Mn2FeZnC (No. 123) was studied in r2SCAN + spin-orbit coupling, where its Mn orbital magnetic moment (spin quantization axis along [1 −1 0]) equals 0.010 Bohr magnetons, its Fe orbital magnetic moment (spin quantization axis along [1 −1 0]) equals 0.039 Bohr magnetons, its Mn orbital moment for magnetization along [0.23 0.23 1] equals 0.007 Bohr magnetons and its Fe orbital moment for magnetization along [0.23 0.23 1] equals 0.051 Bohr magnetons.
Rb4RhO4 (No. 87) was studied in r2SCAN + spin-orbit coupling, where its Rh orbital moment for magnetization along [0.01 0 1] equals -0.003 Bohr magnetons, its O orbital moment for magnetization along [0.01 0 1] equals 0.010 Bohr magnetons, its Rh orbital moment for magnetization along [0.39 1 0] equals 0.087 Bohr magnetons and its O orbital moment for magnetization along [0.39 1 0] equals 0.001 Bohr magnetons.